Pt2Al in Cmc21, on the lattice of Ni2Al; HSE06 hybrid DFT; N(E) within ~0.2 eV of E_F 0.318 states/eV per atom
Ba2SrSnSe3S in Pm; DFT (PBEsol) (remark: doubtful); conduction-band effective mass 0.43 m_e
CsAcF₄ in P4/mmm, uniaxial strain ∥ [001]: +3%, transverse dimensions constant; DFT (PBEsol); ΔE vs. the undeformed cell 3.463 meV/atom; uniaxial stress (+ tensile, − compressive) 2.196 GPa
wurtzite BeSe in P63mc, -1.5% biaxial strain in the (11-20) plane; WC; calculated minimum vertical band gap 3.833 eV [observed: unstrained BeSe (zincblende, F-43m): smallest direct gap = 5.5 eV (direct gap at zone centre)]
wurtzite MgTe, sheared by +4.5% between the [112̄0] and [11̄00] axes; r2SCAN meta-GGA (remark: without LO-TO splitting); highest phonon wavenumber at q = 0 (without LO–TO splitting) 265 1/cm
Sr₂YScPt₄Zn₂ in C222; DFT-LDA; atomic volume 21 Å³/atom
Mg₃Hf₂ZrIr₃Al₃ in Imm2; GW (G0W0 from HSE06); calculated energy gap 1.6 eV
ordered K₀.₂₅Rb₀.₇₅ClF in Amm2; r²SCAN+rVV10; atomic volume 23 Å³/atom
LiTiPdIn in F4̄3m; SCAN; E_f -0.6 eV atom⁻¹
Ca₂Sn₃PbTe₆ in C2; DFT (PBEsol) (remark: doubtful: it relaxed to a cell whose proportions differ from the given one's by over 8%); isotropic aggregate V_P 3.565 km s⁻¹; polycrystalline shear wave velocity 2.030 km s⁻¹; θ_D^el 212.0 K
CdHgZn2Se4 in P-42m, +3% shear strain between [110] and [001]; DD-r²SCANH; calculated energy gap 1.5 eV
Ac2SeSBr2 in P-4m2; DFT (PBEsol); static ε_r 13